formula, space group, case, functional, result
Mg4CdS5, #194, -, r²SCAN+rVV10, formation enthalpy -1.46 eV per atom
LuAg3Sc2S6, #157, -, r²SCAN, average volume per atom 21.4 Å^3/atom
HgIn2TiS6, #141, -, r²SCAN+rVV10, shear elastic modulus 20 GPa; modulus of elasticity 55 GPa
NbFeAs(110) surface, #216, spin-unpolarized, r²SCAN, surface formation energy 2.33 J m⁻²
CaPbN, #129, "neutral Va_N center, under nitrogen-rich conditions", r²SCAN+rVV10, energy of formation 0.22 eV
Cu2NiAl, P4mm, -, r²SCAN, bulk modulus B 169 GPa
Sr6Mn2Fe2O13, P4/mmm, -, r²SCAN, calculated minimum direct energy gap 0.43 eV
cubic Laves phase YCo2(331) surface, #227, -, r²SCAN, surface formation energy 1.52 J m⁻²
Zr2WRe3, #166, -, r²SCAN, net magnetic moment μ 0.00 μ_B/atom
ScZrTi6N8, #225, -, r²SCAN, net magnetic moment μ 0.00 μ_B/atom
Ti12Cr3CuC14, #87, spin-unpolarized, r²SCAN, density ρ 5.31 g/cc; energy of cohesion 6.55 eV per atom; density of states at the Fermi level 0.39 per eV per atom
zinc hexafluorosilicate (ZnSiF6), #148, -, r²SCAN+rVV10, net magnetic moment μ 0.00 μ_B/atom
YRh5, P6/mmm, (11-22) surface, r²SCAN, surface formation energy 2.04 J m⁻²
Ge11TcTe8Se4, P3m1, -, r²SCAN+rVV10, average volume per atom 24.9 Å^3/atom
CoRhGa2, Fm-3m, (111) surface, GGA-PBEsol, surface formation energy 1.76 J m⁻²
NaBa7Bi3Te3, #146, -, r²SCAN+rVV10, formation enthalpy -1.51 eV per atom
AlSi23C23N, #6, -, evGW0, calculated bandgap energy 3.25 eV
La2GeS, R-3m, -, r²SCAN+rVV10, formation enthalpy -1.72 eV per atom
TlAg2AlS4, #82, "neutral Va_Ag center, under silver-rich conditions", r²SCAN+rVV10, energy of formation 1.14 eV
AlNbTe2I5, #12, -, HSE06, calculated bandgap energy 1.32 eV
TiNb3N6, #11, -, r²SCAN, formation enthalpy -1.20 eV per atom
LiScIr4Si4, #123, -, GGA-PBEsol, formation enthalpy -0.81 eV per atom
GdAg2RhC16N12, Pm, -, HSE06, calculated bandgap energy 1.91 eV
Na4CuAgAs2, #12, "neutral Va_Ag center, under silver-rich conditions", r²SCAN+rVV10, energy of formation 1.21 eV